First-principles data

r2SCAN gives a metal with a share of the trapped electrons at an O vacancy (charge 0) in amorphous In-Ga-O with In:Ga = 3:1 (remark: such values missed their lab check, which had only other elements; a learned potential made the glass; most sites may ionize in a larger cell; some sites aren't minima in HSE06; some sites include a lasting rearrangement of the glass) a mean magnitude of the ¹¹⁵In quadrupolar coupling constant C_Q over 36 sites where that atom is In of 213 MHz, a smallest ¹¹⁵In NMR quadrupolar coupling magnitude C_Q among 36 sites where the atom in question is indium of 87 MHz, an unsigned quadrupolar coupling C_Q of the ¹¹⁵In nucleus, greatest value among 36 sites where the species is In of 392 MHz, a spread (1 s.d.) in the absolute value of the nuclear quadrupole coupling constant C_Q of ¹¹⁵In among 36 sites where the atom is indium of 70 MHz, an unsigned ¹¹⁵In QCC (C_Q), avg. of the 5 sites with In–O CN of 3 of 300 MHz and an unsigned ¹¹⁵In QCC (C_Q), avg. of the 17 sites with In–O CN of 4 of 202 MHz.
LAK on r2SCAN geometries gives a metal with a share of the trapped electrons at an O vacancy holding one H (charge -1; with two electrons trapped on metals) in amorphous 1:2:1 indium-gallium-zinc oxide (remark: such values missed their lab check, which had only other elements; a learned potential made the glass; some sites may ionize in a larger cell; some sites aren't minima in HSE06; some sites include a lasting rearrangement of the glass; most sites are probably less stable than at charge +1) a mean magnitude of the ¹¹⁵In quadrupolar coupling constant C_Q over 22 sites where that atom is In of 320 MHz, a smallest ¹¹⁵In NMR quadrupolar coupling magnitude C_Q among 22 sites where the atom in question is indium of 105 MHz, an unsigned quadrupolar coupling C_Q of the ¹¹⁵In nucleus, greatest value among 22 sites where the species is In of 495 MHz, a spread (1 s.d.) in the absolute value of the nuclear quadrupole coupling constant C_Q of ¹¹⁵In among 22 sites where the atom is indium of 86 MHz, an unsigned ¹¹⁵In QCC (C_Q), avg. of the 3 sites with In–O CN of 3 of 292 MHz and an unsigned ¹¹⁵In QCC (C_Q), avg. of the 13 sites with In–O CN of 4 of 351 MHz.
LAK on r2SCAN geometries predicts that the nearest metal to an H on metal at an O vacancy holding one H (charge +1) in amorphous In-Zn-O with In:Zn = 2:1 (remark: such values missed their lab check, which had only other elements; a learned potential made the glass; some sites aren't minima in HSE06; some sites include a lasting rearrangement of the glass) has a mean magnitude of the ¹¹⁵In quadrupolar coupling constant C_Q over 17 sites where that atom is In of 202 MHz, a smallest ¹¹⁵In NMR quadrupolar coupling magnitude C_Q among 17 sites where the atom in question is indium of 117 MHz, an unsigned quadrupolar coupling C_Q of the ¹¹⁵In nucleus, greatest value among 17 sites where the species is In of 350 MHz, a spread (1 s.d.) in the absolute value of the nuclear quadrupole coupling constant C_Q of ¹¹⁵In among 17 sites where the atom is indium of 58 MHz, a size of the quadrupole coupling C_Q of ¹¹⁵In, mean over the 12 sites where it's bonded to 4 O and 1 H of 192 MHz and a size of the quadrupole coupling C_Q of ¹¹⁵In, mean over the 5 sites where it's bonded to 5 O and 1 H of 223 MHz.
r2SCAN predicts that the nearest metal to an H on metal at interstitial H (charge -1) in amorphous In-Zn-O with In:Zn = 1:1 (remark: such values missed their lab check, which had only other elements; a learned potential made the glass; some sites aren't minima in HSE06; some sites include a lasting rearrangement of the glass; most sites probably have a lower form) has a mean magnitude of the ¹¹⁵In quadrupolar coupling constant C_Q over 11 sites where that atom is In of 252 MHz, a smallest ¹¹⁵In NMR quadrupolar coupling magnitude C_Q among 11 sites where the atom in question is indium of 147 MHz, an unsigned quadrupolar coupling C_Q of the ¹¹⁵In nucleus, greatest value among 11 sites where the species is In of 416 MHz, a spread (1 s.d.) in the absolute value of the nuclear quadrupole coupling constant C_Q of ¹¹⁵In among 11 sites where the atom is indium of 85 MHz, a size of the quadrupole coupling C_Q of ¹¹⁵In, mean over the 5 sites where it's bonded to 4 O and 1 H of 245 MHz and a size of the quadrupole coupling C_Q of ¹¹⁵In, mean over the 5 sites where it's bonded to 5 O and 1 H of 280 MHz.
HSE06 on r2SCAN geometries gives the metal atom (of those within 4 Å) whose 1s level changes most at interstitial H (charge +1) in amorphous 2:1:1 indium-gallium-zinc oxide (remark: such values missed their lab check, which had only other elements; a learned potential made the glass; some sites include a lasting rearrangement of the glass) a mean magnitude of the ¹¹⁵In quadrupolar coupling constant C_Q over 19 sites where that atom is In of 258 MHz, a smallest ¹¹⁵In NMR quadrupolar coupling magnitude C_Q among 19 sites where the atom in question is indium of 122 MHz, an unsigned quadrupolar coupling C_Q of the ¹¹⁵In nucleus, greatest value among 19 sites where the species is In of 385 MHz, a spread (1 s.d.) in the absolute value of the nuclear quadrupole coupling constant C_Q of ¹¹⁵In among 19 sites where the atom is indium of 81 MHz and an unsigned ¹¹⁵In QCC (C_Q), avg. of the 11 sites with In–O CN of 5 of 261 MHz.
r2SCAN predicts that a metal with a share of the trapped electrons at an O vacancy (charge 0) in glassy In₂O₃ (remark: such values missed their lab check, which had only other elements; a learned potential made the glass; most sites may ionize in a larger cell; some sites aren't minima in HSE06; some sites include a lasting rearrangement of the glass) has an unsigned ¹¹⁵In QCC (C_Q), avg. of the 11 sites with In–O CN of 5 of 170 MHz.